Calculated properties

monoclinic HfO2 (space group P21/c), Os on Hf's site, charge -1, spin 1/2, about C1 symmetry, nucleus: O with 1 Os at 2.01 Å and 2 Hf at 2.03 to 2.07 Å, 2.01 Å from the atom with the most spin | DD-PBE0 on HSE06 geometries | ¹⁷O hyperfine coupling (Axx + Ayy + Azz)/3 -1.67 MHz | anisotropic ¹⁷O hyperfine coupling constant b (A∥ = a + 2b) -5.27 MHz | eQV_zz/h at the ¹⁷O nucleus -3.38 MHz | site spin magnetisation (Voronoi-cell integration) 0.031 electrons
ordered Hf₀.₅Zr₀.₅O₂ (space group Pc), substitutional Ag on the Hf site, polar orthorhombic phase, Hf and Zr in alternate (001) planes, charge -2, spin 1/2, about C1 symmetry, nucleus: O with 1 Hf at 2.06 Å, 1 Zr at 2.06 Å and 1 Ag at 2.10 Å, 2.1 Å from the atom with the most spin | DD-PBE0 on HSE06 geometries | ¹⁷O hyperfine coupling (Axx + Ayy + Azz)/3 -57.8 MHz | anisotropic ¹⁷O hyperfine coupling constant b (A∥ = a + 2b) -21.5 MHz | eQV_zz/h at the ¹⁷O nucleus -3.59 MHz | site spin magnetisation (Voronoi-cell integration) 0.129 electrons
monoclinic ZrO2 (space group P21/c), F on O's site next to Y on Zr's site, charge +1, spin 1/2, on the O site with 3 Zr at a mean 2.09 Å, about C1 symmetry, nucleus: O with 3 Zr at 2.07 to 2.18 Å, 2.59 Å from the atom with the most spin | DD-PBE0 on HSE06 geometries | ¹⁷O hyperfine coupling (Axx + Ayy + Azz)/3 -18.6 MHz | anisotropic ¹⁷O hyperfine coupling constant b (A∥ = a + 2b) -21.4 MHz | eQV_zz/h at the ¹⁷O nucleus -2.10 MHz | site spin magnetisation (Voronoi-cell integration) 0.130 electrons
alpha-alumina (space group R3̄c), substitutional Y on the Al site neighboring substitutional Cl on the O site, charge 0, spin 1/2, about C1 symmetry, nucleus: O with 3 Al at 1.79 to 1.90 Å and 1 Y at 2.09 Å, 2.09 Å from the atom with the most spin | HSE06 hybrid DFT (remark: this charge is never the stable one) | ¹⁷O hyperfine coupling (Axx + Ayy + Azz)/3 0.26 MHz | anisotropic ¹⁷O hyperfine coupling constant b (A∥ = a + 2b) -4.27 MHz | eQV_zz/h at the ¹⁷O nucleus 3.24 MHz | quadrupole asymmetry parameter 0.45 | site spin magnetisation (Voronoi-cell integration) 0.050 electrons | Np↑ − Np↓ in the atom's PAW sphere 0.011 electrons